Calculated properties

crystal  symmetry  case  method  remark  result  expt.
Ba2YB2O6Cl  P21/m  neutral O vacancy (site 2 of 4), 48-atom cell, from the pure elements  r²SCAN  -  formation energy 6.6 eV  -
Ta$_{4}$W$_{5}$ intermetallic  I4/mmm  substitutional vanadium impurity at the W site (next to 8 W), on 1 of 15 sublattice sites  LDA  doubtful: it includes the strain energy of another functional's geometry  substitution energy 0.2 eV  -
Mg6Sn5Bi  C2/m  Sb substituting for Sn (site 3 of 3), 1 in 10  r²SCAN  -  unit-cell edge length a 9.610 angstrom; length of lattice vector b 14.90 angstrom; length of lattice vector c 4.614 angstrom; average bond length at the dopant site (12 nearest neighbors) 3.284 angstrom; relative change in volume per atom 0.386 %  -
Ta$_{5}$Pd intermetallic  P4/mmm  -  r²SCAN  -  volume per atom 18 Å³/atom  -
ScHfSn intermetallic  P4/nmm  (100) facet, 10.5 Å thick layer  HSE  doubtful: it includes the strain energy of another functional's geometry  surface energy σ 1.7 J m⁻²  -
neptunium silicide (NpSi$_{3}$)  P4/mmm  $\mathrm{V_{Si}}^{0}$ center (site 2 of 2), supercell size: 32 atoms  LDA  doubtful  net spin magnetization integrated over the cell 1.487 μB  -
CaCl2  P42/mnm  -  HSEsol  -  computed VBM–CBM gap 6.7 eV  CaCl2 (Pnnm): band gap = 10.5 eV (single crystal, XPS and quantum yield)
TaNi$_{5}$ intermetallic  Cmmm  (100) facet, 3.6 Å thick layer  vdW-DF3-opt1  -  work function φ 4.9 eV  -
MoAlSb  -  (100) film, about 9 Å thick, with Tl for the outermost Al  r²SCAN  -  electronic density of states near the Fermi level (within about 0.2 eV) 0.641 states/eV per atom  -
strontium calcium lead selenide (Sr$_{2}$CaPbSe$_{4}$)  P2/m  $\mathrm{V_{Sr}}^{0}$ center (site 2 of 2), 32-site supercell, all Δμ = 0 relative to the elemental phases  HSE  doubtful: it includes the strain energy of another functional's geometry  formation energy 7.1 eV  -
LaSi$_{2}$TaO$_{8}$  I$\bar{4}$  $\mathrm{N_{O}}$ center (site 2 of 2), on 1 of 32 sublattice sites  r²SCAN  -  net spin magnetization integrated over the cell 1 μB; maximum site-projected spin moment 0.536 μB  -
Pu$_{2}$Ni$_{2}$Sn intermetallic  P4/mbm  (100) facet, 10.5 Å thick layer  PET-OMat-S (machine-learned potential)  not the ground state  surface energy σ 1.2 J m⁻²  -
Nb$_{2}$CN  Imm2  -  PET-OMAD-S (machine-learned potential)  -  volume per atom 11 Å³/atom  -
BaMnF6  R-3m  -  GGA-PBEsol  -  volume per atom 14 Å³/atom  -
In2Sb3GaTe9  Cm  -  optPBE-vdW  doubtful: it includes the strain energy of another functional's geometry  ΔE$_{f}$ -0.2 eV atom⁻¹  -
Zr2NiCu  P21/m  (010) surface, 8.3 Å film  r²SCAN  -  mean NN distance 2.556 angstrom; distance between the top and bottom atomic planes of the slab 6.351 angstrom; minimum atomic pair distance r$_{min}$ 2.515 angstrom  -